With r²SCAN+SOC, we obtain for a neutral Ga-on-Rh antisite defect (Ga(Rh)) in Ga₄Ir₂Rh (space group I4/mmm) (supercell of 28 atoms) an average DOS within approximately ±0.4 eV of the Fermi level of 0.384 states/eV per atom. With PBEsol, we obtain for Sn incorporated on the Hf sublattice (Sn(Hf)) in B₂Hf (space group P-3m1) (1-in-18 replacement) an average DOS within approximately ±0.4 eV of the Fermi level of 0.116 states/eV per atom. Calculations on Zn incorporated on the Ag sublattice (Zn(Ag)) in AgHfZr (space group P4/nmm) (1-in-8 replacement) with BEEF-vdW yield an average DOS within approximately ±0.4 eV of the Fermi level of 0.932 states/eV per atom. With HSE06, we obtain for Si substituting for C (next to 1 Hf and 5 Ti) in Hf2Ti3C4 (space group C2/m) (1 in 12) an average DOS within approximately ±0.4 eV of the Fermi level of 0.221 states/eV per atom. Calculations on P incorporated on the O sublattice (P(O)) in La₂O (space group P4/mmm) (1-in-8 replacement) with LDA yield an average DOS within approximately ±0.4 eV of the Fermi level of 0.846 states/eV per atom. With PBEsol, we obtain for a neutral vacancy on the Mo sublattice (V(Mo)) (site 4 of 4) in CoMo₁₅ (space group Pm-3m) (supercell of 32 atoms) an average DOS within approximately ±0.4 eV of the Fermi level of 0.782 states/eV per atom, an electron spin polarization in an energy window around EF of -0.17 %, a total spin moment per cell of 3.238 μ_B and a maximum local spin moment of 1.425 μ_B. With v2-sregTM, we obtain for FeMg₆O₈V (space group P4/mmm) an average DOS within approximately ±0.4 eV of the Fermi level of 0.270 states/eV per atom, an electron spin polarization in an energy window around EF of -13.17 % and a maximum local spin moment of 3.442 μ_B. With rev-vdW-DF2, we obtain for NbPt₂S₂SeTe₃ (space group Cm) an average DOS within approximately ±0.4 eV of the Fermi level of 0.534 states/eV per atom and a mixing energy relative to NbPt₂Se₃Te₃ and NbPt₂S₃Te₃ in the Cm structure of -8.011 meV per atom.